crystal	system	functional	remark	⁷¹Ga quadrupolar coupling constant C_Q [MHz]	electric field gradient asymmetry parameter
a-InGaZnO4 obtained at a quenching rate of 3 K ps⁻¹	Ga atom (bonded to 4 O; 3.84 Å from the defect) at interstitial H (charge +1; as a hydroxyl; nearest metals Zn at 2.4 Å, In at 2.6 Å, In at 2.7 Å, In at 2.8 Å and In at 2.8 Å)	r²SCAN	such values missed their lab check; a learned potential made the glass	-13.2	0.57